Computed values

With PET-MAD-S 1.6 (machine-learned potential), we obtain for BaScCuS3 (Cmcm) a mean atomic volume of 21.4 Å^3/atom.
With DD-RSH-CAM, we obtain for delafossite YCuO2 (R-3m) a computed bandgap of 4.93 eV. Experiment gives YCuO2 (phase not stated) an optical gap of 3.5 eV.
With DFT (r2SCAN), we obtain for Al2ScSn (P4/mmm) an electron-phonon resistivity at 300 K of 12.8 micro-ohm cm.
Calculations on LaCuIn2Si (Imm2) with DFT (PBEsol) yield a formation energy per atom of -0.30 eV/atom.
With DFT (PBEsol), we obtain for In5As3S3 (Pmm2) a formation energy per atom of -0.33 eV/atom.
With DFT (r2SCAN), we obtain for Li2Pb2S3 (C2/m) a hole effective mass (harmonic mean over directions) of 0.661 m_e.
With PET-OMAD-S (machine-learned potential), we obtain for ordered MgGeP0.5Sb1.5 (C2) a Debye temperature Θ_D from the average sound velocity of 221.7 K.
With DFT (PBEsol), we obtain for BaPtInSn2 (Imm2) a lowest zone-centre optic mode frequency (negative when imaginary) of 48.46 1/cm.
With hybrid DFT (HSE06), we obtain for BaSr3Bi2In2S10 (Cm) (remark: doubtful: it includes the strain energy of another functional's geometry) a ΔH_mix relative to Ba2BiInS5 (Cmc21) and Sr2BiInS5 (Cmc21) of 1.018 meV per atom.
With DFT (PBEsol), we obtain for ordered Si1.5Ge1.5N4 (Cc) a static dielectric constant κ of 8.9.
With r²SCAN+D3(BJ), we obtain for TaNSe (R-3m) a computed bandgap of 0.24 eV.
Calculations on KLaSrF6 (P3) with DFT (PBEsol) yield an elastic stiffness c33 of 117.8 GPa, an elastic stiffness c44 of 28.81 GPa, a Poisson's ratio (Hill) of 0.289, a v_L (polycrystal) of 4.655 km s⁻¹, a shear sound speed (polycrystalline) of 2.536 km s⁻¹ and a Debye temperature Θ_D from the average sound velocity of 341.7 K.